Computed values

At the HSE06 hybrid DFT level, a La substitutional on Zr next to a La substitutional on Zr in monoclinic zirconium dioxide (P2_1/c) (charge -1, spin 1/2, about C1 symmetry, nucleus: Zr with 7 O at 2.05 to 2.27 Å, 2.18 Å from the atom with the most spin) (remark: this charge is never the stable one; the isotropic part is numerically unsure by about 3 MHz; the isotropic part lacks core polarization) shows an isotropic ⁹¹Zr HFCC of 10.7 MHz.